Task: estimate the HSE06 result for the complex formed by interstitial O and interstitial O in α-alumina (space group R-3c) (lowest formation energy configuration for each q) (remark: the supercell may bias an open shell's anisotropy; not checked against measurements).
Answer: change in formation energy at a hydrostatic volume change of -1.5% (charge +2, Fermi level at the valence band top) 562 meV, change in formation energy at a hydrostatic volume change of +1.5% (charge +2, Fermi level at the valence band top) -549 meV, change in formation energy at -2% biaxial strain in the (001) plane (charge +2, Fermi level at the valence band top) 1369 meV, change in formation energy at +2% biaxial strain in the (001) plane (charge +2, Fermi level at the valence band top) -895 meV, change in formation energy at -1% strain under uniaxial stress along [100] in the most favourable orientation (charge +2, Fermi level at the valence band top) 197 meV and change in formation energy at +1% strain under uniaxial stress along [100] in the most favourable orientation (charge +2, Fermi level at the valence band top) -209 meV

Q: What does HSE06 give for the complex formed by a B-on-C substitution and a B-on-C substitution in 4H-silicon carbide (lowest formation energy configuration for each q) (remark: not checked against measurements)?
A: The change in formation energy at a hydrostatic volume change of -1.5% (charge +1, Fermi level at the valence band top) is 184 meV, the change in formation energy at a hydrostatic volume change of +1.5% (charge +1, Fermi level at the valence band top) is -185 meV, the change in formation energy at -2% biaxial strain in the (001) plane (charge +1, Fermi level at the valence band top) is 164 meV and the change in formation energy at +1% strain under uniaxial stress along [100] in the most favourable orientation (charge +1, Fermi level at the valence band top) is -57 meV.